Simulation summary

Formula; Symmetry; System; Functional; Remark; Result; experiment
cubic zinc telluride; -; (110) surface, thickness t = 10.6 Å; HSE06; -; theoretical smallest direct gap 2.788 eV; bulk ZnTe (zinc blende, F-43m): band gap 2.25 eV
orthorhombic Mo2W2NbTa; Amm2; (010) surface, thickness t = 4.5 Å; PBEsol; -; density of states within about 0.2 eV of the Fermi level 1.069 states/eV per atom; -
tetragonal VTaC2; P4/mmm; (110) surface, thickness t = 10.9 Å; r2SCAN; -; surface energy 1.50 J/m²; -
orthorhombic AlGa4Sb5; Imm2; Ge dopant on a Ga site (Ge_Ga) (site 1 of 2), 25% Ge-doped; r2SCAN; -; "lattice constant a 4.366 Å; lattice constant b 21.95 Å; lattice constant c 6.196 Å; mean distance from the doped site to its 4 nearest neighbours 2.733 Å; change in volume per atom 2.240 %"; -
trigonal Zn5CdS3Te3; P3m1; Bi dopant on a Te site (Bi_Te) (next to 1 Cd and 3 Zn), 1 of 9 replaced; LDA; -; theoretical gap between filled and empty levels 0.000 eV; -
monoclinic Sn2HfGeO8; P2/m; -; LDA; doubtful: it includes the strain energy of another functional's geometry; energy of formation -2.45 eV per atom; -
Mo3TaSe8; -; neutral Se-site vacancy (V_Se) (site 2 of 4) in a sheet, 36-atom supercell; PBEsol; -; work function 5.35 eV; -
zinc blende SiGe; -; -; r2SCAN+rVV10; -; "theoretical widest gap near the Fermi level 0.782 eV; theoretical gap between filled and empty levels 0.782 eV"; Si0.5Ge0.5 (alloy, amorphous): optical gap 1.45 eV (film, hydrogenated a-Si,Ge:H, about 50 at.% Ge, glow discharge, Tauc plot)
trigonal Ga3P2As; P3m1; -; rSCAN; doubtful: it includes the strain energy of another functional's geometry; energy of formation -0.49 eV per atom; -
cubic AlGa3N4; P-43m; Pb dopant on an Al site (Pb_Al), 1 of 4 replaced; LDA; doubtful: it includes the strain energy of another functional's geometry; substitution energy 6.05 eV; -
trigonal Ti2NaO3; P-3m1; -; PBE; -; "lattice constant a 3.057 Å; lattice constant c 7.808 Å"; -
orthorhombic MoTiSi4; F222; -; PBEsol; -; theoretical band gap 0.00 eV; -
trigonal AlInCu2O4; P-3m1; (11-20) surface, thickness t = 4.6 Å; PBE+D3; -; electron affinity 4.15 eV; -
GeSi5N8; I-4; neutral Si vacancy (site 1 of 2), 28-atom cell, from the pure elements; PBE+D3; doubtful: it includes the strain energy of another functional's geometry; defect formation energy 9.99 eV; -
orthorhombic HfZrO4 (hafnium zirconate); Pmmn; (100) surface, thickness t = 5.3 Å; PBE; -; ionization potential 4.57 eV; -
PbCdSeTe; R3m; -; PET-OMat-S (machine-learned potential); -; bulk modulus 45 GPa; -